We ran r2SCAN on Sc2FeNiGa4 (Amm2) and found that its net magnetization is 0.27 μB/atom.
When V$_2$Rh$_3$Pt$_4$ (C2/m) is calculated with r2SCAN, the density of states at the Fermi level with spin-orbit coupling is 1.03 per eV per atom and the cohesive energy including spin-orbit coupling is 5.48 eV/atom.
When Ti$_3$Fe$_4$Ga (P4/mmm) is calculated with r2SCAN, the magnetization is 0.45 T and the DOS spin polarization at E$_F$ is -3 %.
When Rb₃ThBr₇ (rubidium thorium bromide) (Cm, no. 8) is calculated with r2SCAN+rVV10, the NN Th–Br separation is 2.87 Å and the NN Rb–Br separation is 3.29 Å.
We ran r2SCAN+U shifted to the HSE06 gap on CsMnGa$_2$(PO$_4$)$_3$·2H$_2$O (C2/c) and found that its refractive index at 589 nm nearly normal to the ab plane is 1.61, its real part of the refractive index at 589 nm with the electric field 4° off the a axis is 1.63 and its real part of the refractive index for E ∥ b at 589 nm is 1.64.
When BaCaLaBiO$_6$ (P-1) is calculated with r2SCAN, the ΔE$_{hull}$ is 62 meV atom⁻¹, the cohesion energy is 5.30 eV/atom, the crystal density is 6.43 g/cm³ and the heat of formation with spin-orbit effects included is -2.515 eV/atom.
When CuCm$_2$(SO$_4$)$_2$(TeO$_3$)$_2$ (P-1) is calculated with r2SCAN+U, the average Bader volume per Cu atom is 9.0 Å³, the average QTAIM atomic volume of Cm is 16.9 Å³, the average Bader volume per Te atom is 18.3 Å³, the average Bader volume per S atom is 3.6 Å³ and the average Bader volume per O atom is 14.8 Å³.
We ran r2SCAN on Y$_2$AgO$_2$ (I4/mmm) and found that its mean Bader effective charge Q$_B$ of Ag is -1.20 e, its mean Bader effective charge Q$_B$ of Y is 2.04 e and its mean Bader effective charge Q$_B$ of O is -1.44 e.